DFT results

According to r2SCAN molecular dynamics, the recoil ejection of SiCl from the surface of Si0.5Ge0.5(100)-2×1 passivated with one chlorine atom per dimer atom (kick along the outward normal to the group SiCl as a whole, which has 2 Si-Si and 1 Si-Ge bonds to the surface and whose Si lies 2.10 Å below the highest atom, 1.22 nm² cell at 0 K, one trajectory after a recoil of 8.721 eV) has a kinetic energy of the SiCl along the normal (at 10.03 fs) of 7.80 eV, a kinetic energy of the SiCl along the normal (at 21 fs) of 5.80 eV, a kinetic energy of the SiCl along the normal (at 35.45 fs) of 3.52 eV, a kinetic energy of the SiCl along the normal (at 53.68 fs) of 2.36 eV, a kinetic energy of the SiCl along the normal (at 72.28 fs) of 1.79 eV and a kinetic energy of the SiCl along the normal (at 94.2 fs) of 1.36 eV.